Computed values

Formula & Space group & Case & Functional & Result \\
\hline
TaNbC$_2$ & R-3m, no. 166 & - & PBE & length of lattice vector a 3.168 angstrom; unit-cell parameter c 15.54 angstrom; mass density 10.99 g/cm3; mean nearest-neighbor separation 2.236 angstrom \\
α-cesium antimony chloride & P321, no. 150 & ε$_{biax}$ = -2.25% in the (11-20) plane, all other strains zero & BLYP & conduction-band effective mass 1.00 m0 \\
NiCu$_2$Ti & F-43m, no. 216 & - & PBE & formation energy from the elements -0.2 eV per atom \\
In$_7$NP$_3$As$_3$ & Imm2, no. 44 & (001) in-plane biaxial strain of -0.75% & PBEsol & first-shell As bond distance (max.) 2.602 angstrom; strain perpendicular to the (001) plane 0.904 % \\